Crystal  Case  Method  Remark  Result
gaseous Ti(CF3)(OMe)3  name: trimethoxo(trifluoromethyl)titanium  binary-encounter-Bethe (BEB) theory on G0W0 levels//ωB97X-D3(BJ)  not checked against measurements  electron-impact ionization rate coefficient (Maxwellian electrons, kT = 2 eV) 2.9e-16 m³/s; electron-impact ionization rate coefficient (Maxwellian electrons, kT = 3 eV) 2.9e-15 m³/s; electron-impact ionization rate coefficient (Maxwellian electrons, kT = 5 eV) 2.2e-14 m³/s; electron-impact ionization rate coefficient (Maxwellian electrons, kT = 10 eV) 1.3e-13 m³/s
gaseous As(OEt)  name: ethoxoarsenic  binary-encounter-Bethe (BEB) theory on G0W0 levels//ωB97X-D3(BJ)  not checked against measurements  electron-impact ionization rate coefficient (Maxwellian electrons, kT = 2 eV) 4.9e-16 m³/s; electron-impact ionization rate coefficient (Maxwellian electrons, kT = 3 eV) 3.2e-15 m³/s; electron-impact ionization rate coefficient (Maxwellian electrons, kT = 5 eV) 1.8e-14 m³/s; electron-impact ionization rate coefficient (Maxwellian electrons, kT = 10 eV) 8.6e-14 m³/s
gaseous Fe(CO)3(PF3)  name: tricarbonyl(trifluorophosphine)iron  binary-encounter-Bethe (BEB) theory on Hartree-Fock orbitals with an ωB97M-V threshold  not checked against measurements; its ionization threshold is unsure; a ground state's spin is unsure  electron-impact ionization rate coefficient (Maxwellian electrons, kT = 2 eV) 4.3e-16 m³/s; electron-impact ionization rate coefficient (Maxwellian electrons, kT = 3 eV) 2.5e-15 m³/s; electron-impact ionization rate coefficient (Maxwellian electrons, kT = 5 eV) 1.4e-14 m³/s; electron-impact ionization rate coefficient (Maxwellian electrons, kT = 10 eV) 7.5e-14 m³/s
gaseous Y(NH2)(NEtMe)2  name: amidobis(ethylmethylamido)yttrium  binary-encounter-Bethe (BEB) theory on Hartree-Fock orbitals with an ωB97M-V threshold  not checked against measurements  electron-impact ionization rate coefficient (Maxwellian electrons, kT = 2 eV) 1.2e-15 m³/s; electron-impact ionization rate coefficient (Maxwellian electrons, kT = 3 eV) 7.3e-15 m³/s; electron-impact ionization rate coefficient (Maxwellian electrons, kT = 5 eV) 4.1e-14 m³/s; electron-impact ionization rate coefficient (Maxwellian electrons, kT = 10 eV) 2e-13 m³/s
gaseous HfI(NMe2)  name: (dimethylamido)iodohafnium  binary-encounter-Bethe (BEB) theory on Hartree-Fock orbitals with an ωB97M-V threshold  not checked against measurements  electron-impact ionization rate coefficient (Maxwellian electrons, kT = 2 eV) 1.9e-15 m³/s; electron-impact ionization rate coefficient (Maxwellian electrons, kT = 3 eV) 9.6e-15 m³/s
gaseous MoI4  name: molybdenum tetraiodide  binary-encounter-Bethe (BEB) theory on G0W0 levels//ωB97X-D3(BJ)  not checked against measurements  electron-impact ionization rate coefficient (Maxwellian electrons, kT = 2 eV) 1.6e-15 m³/s; electron-impact ionization rate coefficient (Maxwellian electrons, kT = 3 eV) 1.1e-14 m³/s; electron-impact ionization rate coefficient (Maxwellian electrons, kT = 5 eV) 6.1e-14 m³/s; electron-impact ionization rate coefficient (Maxwellian electrons, kT = 10 eV) 2.6e-13 m³/s
gaseous Os(OH)3  name: trihydroxoosmium  binary-encounter-Bethe (BEB) theory on G0W0 levels//ωB97X-D3(BJ)  not checked against measurements  electron-impact ionization rate coefficient (Maxwellian electrons, kT = 2 eV) 7.2e-16 m³/s; electron-impact ionization rate coefficient (Maxwellian electrons, kT = 3 eV) 4.2e-15 m³/s; electron-impact ionization rate coefficient (Maxwellian electrons, kT = 5 eV) 2.2e-14 m³/s; electron-impact ionization rate coefficient (Maxwellian electrons, kT = 10 eV) 9.7e-14 m³/s
gaseous HfCl2  name: hafnium dichloride  binary-encounter-Bethe (BEB) theory on G0W0 levels//ωB97X-D3(BJ)  not checked against measurements  electron-impact ionization rate coefficient (Maxwellian electrons, kT = 2 eV) 7.6e-16 m³/s; electron-impact ionization rate coefficient (Maxwellian electrons, kT = 3 eV) 4.6e-15 m³/s; electron-impact ionization rate coefficient (Maxwellian electrons, kT = 5 eV) 2.4e-14 m³/s; electron-impact ionization rate coefficient (Maxwellian electrons, kT = 10 eV) 1e-13 m³/s
gaseous MoCl4(OEt)  name: tetrachloro(ethoxo)molybdenum  binary-encounter-Bethe (BEB) theory on G0W0 levels//ωB97X-D3(BJ)  not checked against measurements  electron-impact ionization rate coefficient (Maxwellian electrons, kT = 2 eV) 5.6e-16 m³/s; electron-impact ionization rate coefficient (Maxwellian electrons, kT = 3 eV) 5.1e-15 m³/s; electron-impact ionization rate coefficient (Maxwellian electrons, kT = 5 eV) 3.5e-14 m³/s; electron-impact ionization rate coefficient (Maxwellian electrons, kT = 10 eV) 1.8e-13 m³/s
gaseous SnH2(NH2)  name: amidodihydridotin  binary-encounter-Bethe (BEB) theory on G0W0 levels//ωB97X-D3(BJ)  not checked against measurements  electron-impact ionization rate coefficient (Maxwellian electrons, kT = 2 eV) 4.9e-16 m³/s; electron-impact ionization rate coefficient (Maxwellian electrons, kT = 3 eV) 3.1e-15 m³/s; electron-impact ionization rate coefficient (Maxwellian electrons, kT = 5 eV) 1.6e-14 m³/s; electron-impact ionization rate coefficient (Maxwellian electrons, kT = 10 eV) 7e-14 m³/s
gaseous AlMe2(NEt2)  name: (diethylamido)dimethylaluminium  binary-encounter-Bethe (BEB) theory on G0W0 levels//ωB97X-D3(BJ)  not checked against measurements  electron-impact ionization rate coefficient (Maxwellian electrons, kT = 2 eV) 6.7e-16 m³/s; electron-impact ionization rate coefficient (Maxwellian electrons, kT = 3 eV) 5.2e-15 m³/s; electron-impact ionization rate coefficient (Maxwellian electrons, kT = 5 eV) 3.3e-14 m³/s; electron-impact ionization rate coefficient (Maxwellian electrons, kT = 10 eV) 1.7e-13 m³/s
gaseous Te(NEtMe)2  name: bis(ethylmethylamido)tellurium  binary-encounter-Bethe (BEB) theory on Hartree-Fock orbitals with an ωB97M-V threshold  not checked against measurements  electron-impact ionization rate coefficient (Maxwellian electrons, kT = 2 eV) 1.2e-15 m³/s; electron-impact ionization rate coefficient (Maxwellian electrons, kT = 3 eV) 7.1e-15 m³/s; electron-impact ionization rate coefficient (Maxwellian electrons, kT = 5 eV) 3.9e-14 m³/s; electron-impact ionization rate coefficient (Maxwellian electrons, kT = 10 eV) 1.8e-13 m³/s
gaseous BH2F  name: fluoroborane  binary-encounter-Bethe (BEB) theory on G0W0 levels//ωB97X-D3(BJ)  not checked against measurements  electron-impact ionization rate coefficient (Maxwellian electrons, kT = 2 eV) 2e-17 m³/s; electron-impact ionization rate coefficient (Maxwellian electrons, kT = 3 eV) 2.6e-16 m³/s; electron-impact ionization rate coefficient (Maxwellian electrons, kT = 5 eV) 2.5e-15 m³/s; electron-impact ionization rate coefficient (Maxwellian electrons, kT = 10 eV) 1.8e-14 m³/s
gaseous CoH  name: cobalt monohydride  binary-encounter-Bethe (BEB) theory on G0W0 levels//ωB97X-D3(BJ)  not checked against measurements  electron-impact ionization rate coefficient (Maxwellian electrons, kT = 2 eV) 3.4e-16 m³/s; electron-impact ionization rate coefficient (Maxwellian electrons, kT = 3 eV) 2e-15 m³/s; electron-impact ionization rate coefficient (Maxwellian electrons, kT = 5 eV) 9.6e-15 m³/s; electron-impact ionization rate coefficient (Maxwellian electrons, kT = 10 eV) 3.9e-14 m³/s
gaseous CHCl3  name: trichloromethane  binary-encounter-Bethe (BEB) theory on G0W0 levels//ωB97X-D3(BJ)  not checked against measurements  electron-impact ionization rate coefficient (Maxwellian electrons, kT = 2 eV) 1.9e-16 m³/s; electron-impact ionization rate coefficient (Maxwellian electrons, kT = 3 eV) 2e-15 m³/s; electron-impact ionization rate coefficient (Maxwellian electrons, kT = 5 eV) 1.5e-14 m³/s; electron-impact ionization rate coefficient (Maxwellian electrons, kT = 10 eV) 8.3e-14 m³/s
gaseous PtS2  name: platinum disulfide  binary-encounter-Bethe (BEB) theory on G0W0 levels//ωB97X-D3(BJ)  not checked against measurements; spin-contaminated  electron-impact ionization rate coefficient (Maxwellian electrons, kT = 2 eV) 5.2e-16 m³/s; electron-impact ionization rate coefficient (Maxwellian electrons, kT = 3 eV) 4e-15 m³/s; electron-impact ionization rate coefficient (Maxwellian electrons, kT = 5 eV) 2.4e-14 m³/s; electron-impact ionization rate coefficient (Maxwellian electrons, kT = 10 eV) 1.1e-13 m³/s
gaseous RhCl2(OH)  name: dichloro(hydroxo)rhodium  binary-encounter-Bethe (BEB) theory on G0W0 levels//ωB97X-D3(BJ)  not checked against measurements; a ground state's spin is unsure  electron-impact ionization rate coefficient (Maxwellian electrons, kT = 2 eV) 3.4e-16 m³/s; electron-impact ionization rate coefficient (Maxwellian electrons, kT = 3 eV) 2.9e-15 m³/s; electron-impact ionization rate coefficient (Maxwellian electrons, kT = 5 eV) 2e-14 m³/s; electron-impact ionization rate coefficient (Maxwellian electrons, kT = 10 eV) 1e-13 m³/s
gaseous HfCp2  name: bis(cyclopentadienyl)hafnium  binary-encounter-Bethe (BEB) theory on G0W0 levels//ωB97X-D3(BJ)  not checked against measurements; a ground state's spin is unsure  electron-impact ionization rate coefficient (Maxwellian electrons, kT = 2 eV) 4.5e-15 m³/s; electron-impact ionization rate coefficient (Maxwellian electrons, kT = 3 eV) 1.9e-14 m³/s; electron-impact ionization rate coefficient (Maxwellian electrons, kT = 5 eV) 7.3e-14 m³/s; electron-impact ionization rate coefficient (Maxwellian electrons, kT = 10 eV) 2.8e-13 m³/s
gaseous Se(NH2)2  name: diamidoselenium  binary-encounter-Bethe (BEB) theory on G0W0 levels//ωB97X-D3(BJ)  not checked against measurements  electron-impact ionization rate coefficient (Maxwellian electrons, kT = 2 eV) 4.9e-16 m³/s; electron-impact ionization rate coefficient (Maxwellian electrons, kT = 3 eV) 3.3e-15 m³/s; electron-impact ionization rate coefficient (Maxwellian electrons, kT = 5 eV) 1.8e-14 m³/s; electron-impact ionization rate coefficient (Maxwellian electrons, kT = 10 eV) 8e-14 m³/s
gaseous HCOF  name: formyl fluoride  binary-encounter-Bethe (BEB) theory on G0W0 levels//ωB97X-D3(BJ)  not checked against measurements  electron-impact ionization rate coefficient (Maxwellian electrons, kT = 2 eV) 2e-17 m³/s; electron-impact ionization rate coefficient (Maxwellian electrons, kT = 3 eV) 2.7e-16 m³/s; electron-impact ionization rate coefficient (Maxwellian electrons, kT = 5 eV) 2.7e-15 m³/s; electron-impact ionization rate coefficient (Maxwellian electrons, kT = 10 eV) 2e-14 m³/s
gaseous Ru(allyl)2  name: bis(allyl)ruthenium  binary-encounter-Bethe (BEB) theory on G0W0 levels//ωB97X-D3(BJ)  not checked against measurements; a ground state's spin is unsure  electron-impact ionization rate coefficient (Maxwellian electrons, kT = 2 eV) 1.8e-15 m³/s; electron-impact ionization rate coefficient (Maxwellian electrons, kT = 3 eV) 1e-14 m³/s; electron-impact ionization rate coefficient (Maxwellian electrons, kT = 5 eV) 4.9e-14 m³/s; electron-impact ionization rate coefficient (Maxwellian electrons, kT = 10 eV) 2.1e-13 m³/s
gaseous Cr(CO)5(NH3)  name: amminepentacarbonylchromium  binary-encounter-Bethe (BEB) theory on G0W0 levels//ωB97X-D3(BJ)  not checked against measurements  electron-impact ionization rate coefficient (Maxwellian electrons, kT = 2 eV) 9.8e-16 m³/s; electron-impact ionization rate coefficient (Maxwellian electrons, kT = 3 eV) 5.4e-15 m³/s; electron-impact ionization rate coefficient (Maxwellian electrons, kT = 5 eV) 2.9e-14 m³/s; electron-impact ionization rate coefficient (Maxwellian electrons, kT = 10 eV) 1.4e-13 m³/s
gaseous SiMe2(OH)  name: hydroxodimethylsilicon  binary-encounter-Bethe (BEB) theory on G0W0 levels//ωB97X-D3(BJ)  not checked against measurements  electron-impact ionization rate coefficient (Maxwellian electrons, kT = 2 eV) 4.6e-16 m³/s; electron-impact ionization rate coefficient (Maxwellian electrons, kT = 3 eV) 2.9e-15 m³/s; electron-impact ionization rate coefficient (Maxwellian electrons, kT = 5 eV) 1.7e-14 m³/s; electron-impact ionization rate coefficient (Maxwellian electrons, kT = 10 eV) 8.4e-14 m³/s
gaseous NiH(acac)  name: (acetylacetonato)hydridonickel  binary-encounter-Bethe (BEB) theory on G0W0 levels//ωB97X-D3(BJ)  not checked against measurements  electron-impact ionization rate coefficient (Maxwellian electrons, kT = 2 eV) 4.3e-16 m³/s; electron-impact ionization rate coefficient (Maxwellian electrons, kT = 3 eV) 3.3e-15 m³/s; electron-impact ionization rate coefficient (Maxwellian electrons, kT = 5 eV) 2.2e-14 m³/s; electron-impact ionization rate coefficient (Maxwellian electrons, kT = 10 eV) 1.2e-13 m³/s
gaseous MoO2Cl2(thf)  name: dichlorodioxo(tetrahydrofuran)molybdenum  binary-encounter-Bethe (BEB) theory on G0W0 levels//ωB97X-D3(BJ)  not checked against measurements  electron-impact ionization rate coefficient (Maxwellian electrons, kT = 2 eV) 3.6e-16 m³/s; electron-impact ionization rate coefficient (Maxwellian electrons, kT = 3 eV) 3.7e-15 m³/s; electron-impact ionization rate coefficient (Maxwellian electrons, kT = 5 eV) 2.8e-14 m³/s; electron-impact ionization rate coefficient (Maxwellian electrons, kT = 10 eV) 1.6e-13 m³/s
gaseous MoClBr4  name: tetrabromochloromolybdenum  binary-encounter-Bethe (BEB) theory on G0W0 levels//ωB97X-D3(BJ)  not checked against measurements  electron-impact ionization rate coefficient (Maxwellian electrons, kT = 2 eV) 9.3e-16 m³/s; electron-impact ionization rate coefficient (Maxwellian electrons, kT = 3 eV) 7.4e-15 m³/s; electron-impact ionization rate coefficient (Maxwellian electrons, kT = 5 eV) 4.5e-14 m³/s; electron-impact ionization rate coefficient (Maxwellian electrons, kT = 10 eV) 2.1e-13 m³/s
gaseous HfF(NMe2)2  name: bis(dimethylamido)fluorohafnium  binary-encounter-Bethe (BEB) theory on G0W0 levels//ωB97X-D3(BJ)  not checked against measurements  electron-impact ionization rate coefficient (Maxwellian electrons, kT = 2 eV) 1.7e-15 m³/s; electron-impact ionization rate coefficient (Maxwellian electrons, kT = 3 eV) 8.3e-15 m³/s; electron-impact ionization rate coefficient (Maxwellian electrons, kT = 5 eV) 4e-14 m³/s; electron-impact ionization rate coefficient (Maxwellian electrons, kT = 10 eV) 1.8e-13 m³/s
gaseous Zr(O)H  name: hydridooxozirconium  binary-encounter-Bethe (BEB) theory on G0W0 levels//ωB97X-D3(BJ)  not checked against measurements  electron-impact ionization rate coefficient (Maxwellian electrons, kT = 2 eV) 8e-16 m³/s; electron-impact ionization rate coefficient (Maxwellian electrons, kT = 3 eV) 4.2e-15 m³/s; electron-impact ionization rate coefficient (Maxwellian electrons, kT = 5 eV) 1.9e-14 m³/s; electron-impact ionization rate coefficient (Maxwellian electrons, kT = 10 eV) 7.3e-14 m³/s
gaseous Sn(vinyl)  name: vinyltin  binary-encounter-Bethe (BEB) theory on G0W0 levels//ωB97X-D3(BJ)  not checked against measurements  electron-impact ionization rate coefficient (Maxwellian electrons, kT = 2 eV) 1.4e-15 m³/s; electron-impact ionization rate coefficient (Maxwellian electrons, kT = 3 eV) 6.6e-15 m³/s; electron-impact ionization rate coefficient (Maxwellian electrons, kT = 5 eV) 2.8e-14 m³/s; electron-impact ionization rate coefficient (Maxwellian electrons, kT = 10 eV) 1e-13 m³/s
gaseous Cu(nacnac)(PH3)  name: (N,N'-dimethyl-2,4-pentanediiminato)(phosphine)copper  binary-encounter-Bethe (BEB) theory on G0W0 levels//ωB97X-D3(BJ)  not checked against measurements  electron-impact ionization rate coefficient (Maxwellian electrons, kT = 2 eV) 2e-15 m³/s; electron-impact ionization rate coefficient (Maxwellian electrons, kT = 3 eV) 1e-14 m³/s; electron-impact ionization rate coefficient (Maxwellian electrons, kT = 5 eV) 5.3e-14 m³/s; electron-impact ionization rate coefficient (Maxwellian electrons, kT = 10 eV) 2.4e-13 m³/s
gaseous MoF4Cl  name: chlorotetrafluoromolybdenum  binary-encounter-Bethe (BEB) theory on G0W0 levels//ωB97X-D3(BJ)  not checked against measurements  electron-impact ionization rate coefficient (Maxwellian electrons, kT = 2 eV) 8e-17 m³/s; electron-impact ionization rate coefficient (Maxwellian electrons, kT = 3 eV) 9.5e-16 m³/s; electron-impact ionization rate coefficient (Maxwellian electrons, kT = 5 eV) 8.6e-15 m³/s; electron-impact ionization rate coefficient (Maxwellian electrons, kT = 10 eV) 5.9e-14 m³/s
gaseous AsO2H  name: hydridodioxoarsenic  binary-encounter-Bethe (BEB) theory on G0W0 levels//ωB97X-D3(BJ)  not checked against measurements  electron-impact ionization rate coefficient (Maxwellian electrons, kT = 2 eV) 7.7e-17 m³/s; electron-impact ionization rate coefficient (Maxwellian electrons, kT = 3 eV) 8.5e-16 m³/s; electron-impact ionization rate coefficient (Maxwellian electrons, kT = 5 eV) 6.8e-15 m³/s; electron-impact ionization rate coefficient (Maxwellian electrons, kT = 10 eV) 4e-14 m³/s